When lead substituting for indium (PbIn) (site 2 of 2) in Ti12AgIn3 (space group P4/mmm, no. 123) (1 out of 6) is calculated with DFT (r2SCAN), the cell parameter a is 4.141 angstrom, the length of lattice vector c is 16.55 angstrom, the ⟨d_NN⟩ (dopant site, 12-fold coordination) is 2.950 angstrom and the relative change in volume per atom is 0.332 %. When Pt substituting for Pd in MnFe2Pd2Ni7 (space group P-4m2) (1 in 8) is calculated with DFT (r2SCAN), the cell parameter a is 3.618 angstrom, the length of lattice vector c is 10.83 angstrom, the ⟨d_NN⟩ (dopant site, 12-fold coordination) is 2.583 angstrom and the relative change in volume per atom is 0.092 %. We ran hybrid DFT (HSE06) on Ag2CdGeS2Se2 (space group Fmm2, no. 42) and found that its cell parameter a is 8.044 angstrom, its lattice parameter b is 8.252 angstrom, its length of lattice vector c is 12.00 angstrom, its mass per unit volume is 5.194 g/cc, its mean nearest-neighbor separation is 2.394 angstrom and its avg. distance from Ag to its 4 NNs is 2.607 angstrom. When HfAgZn (space group P-6m2, no. 187) is calculated with DFT-PBEsol, the cell parameter a is 4.520 angstrom, the length of lattice vector c is 2.881 angstrom, the mass per unit volume is 11.46 g/cc, the mean nearest-neighbor separation is 2.700 angstrom and the minimum nearest-neighbour distance is 2.610 angstrom. We ran DFT (r2SCAN) on sodium substituting for magnesium (NaMg) (site 2 of 2) in ordered Mg0.75Zn0.25O (space group C2/c, no. 15) (1 out of 12) and found that its cell parameter a is 10.40 angstrom, its lattice parameter b is 5.966 angstrom, its length of lattice vector c is 5.213 angstrom, its ⟨d_NN⟩ (dopant site, 6-fold coordination) is 2.225 angstrom and its relative change in volume per atom is 1.054 %. When Ba2PoMnO6 (space group Fm-3m, no. 225) is calculated with DFT (r2SCAN) (remark: not the ground state), the cell parameter a is 8.263 angstrom. We ran DFT (r2SCAN) on ordered In0.2Al0.8P (space group Cm, no. 8) and found that its cell parameter a is 13.03 angstrom, its lattice parameter b is 3.929 angstrom and its length of lattice vector c is 9.631 angstrom. When TiCoAl5 (space group P4/mmm, no. 123) is calculated with DFT (r2SCAN), the cell parameter a is 4.025 angstrom, the length of lattice vector c is 6.494 angstrom, the mass per unit volume is 3.815 g/cc, the mean nearest-neighbor separation is 2.511 angstrom and the avg. distance from Ti to its 12 NNs is 2.816 angstrom. When ScTi2N3 (space group Immm, no. 71) is calculated with DFT (r2SCAN), the cell parameter a is 3.050 angstrom, the lattice parameter b is 4.328 angstrom, the length of lattice vector c is 9.164 angstrom, the mass per unit volume is 5.015 g/cc, the mean nearest-neighbor separation is 2.136 angstrom and the minimum nearest-neighbour distance is 2.125 angstrom. When indium substituting for aluminum (InAl) in LaAg3Al (space group I4mm, no. 107) (1 out of 5) is calculated with DFT (r2SCAN), the cell parameter a is 4.449 angstrom, the length of lattice vector c is 11.29 angstrom, the ⟨d_NN⟩ (dopant site, 5-fold coordination) is 2.752 angstrom and the relative change in volume per atom is 1.689 %. In the lab, VOF2 (phase not stated) shows a density of 3.396 g/cm³ (293 K, pycnometry). When vanadium oxydifluoride (space group Imm2, no. 44) is calculated with HSE06+D3, the cell parameter a is 3.019 angstrom, the lattice parameter b is 8.758 angstrom, the length of lattice vector c is 3.731 angstrom, the mass per unit volume is 3.533 g/cc, the mean nearest-neighbor separation is 1.780 angstrom and the mean spacing of neighbouring layers is 4.379 angstrom. We ran DFT (r2SCAN) on Ti substituting for W in Co2WSi2 (space group I4/mmm) (1 in 5) and found that its cell parameter a is 3.532 angstrom, its length of lattice vector c is 9.758 angstrom, its ⟨d_NN⟩ (dopant site, 16-fold coordination) is 2.883 angstrom and its relative change in volume per atom is 0.473 %. We ran DFT (r2SCAN) on Ni3AgSn2Sb (space group Cm) and found that its cell parameter a is 12.10 angstrom, its lattice parameter b is 4.135 angstrom, its length of lattice vector c is 5.036 angstrom, its mass per unit volume is 8.846 g/cc, its mean nearest-neighbor separation is 2.538 angstrom and its conventional-cell β is 106.5 degrees. We ran DFT (r2SCAN) on a K-on-Rb substitution in monoclinic Sn$_2$Hg$_2$RbCs$_3$ (space group Pm, No. 6) (site fraction 1/4) and found that its cell parameter a is 7.037 angstrom, its lattice parameter b is 7.182 angstrom, its length of lattice vector c is 7.570 angstrom, its ⟨d_NN⟩ (dopant site, 15-fold coordination) is 4.307 angstrom and its relative change in volume per atom is -0.612 %. When tin substituting for indium (SnIn) in InPS2Se2 (space group P1, no. 1) (1 out of 6) is calculated with DFT (r2SCAN), the cell parameter a is 5.827 angstrom, the lattice parameter b is 6.120 angstrom, the length of lattice vector c is 6.198 angstrom, the ⟨d_NN⟩ (dopant site, 4-fold coordination) is 2.678 angstrom and the relative change in volume per atom is 0.843 %. When Mg3RhZn8 (space group Cm, no. 8) is calculated with DFT (r2SCAN), the cell parameter a is 8.722 angstrom, the lattice parameter b is 5.035 angstrom and the length of lattice vector c is 8.715 angstrom.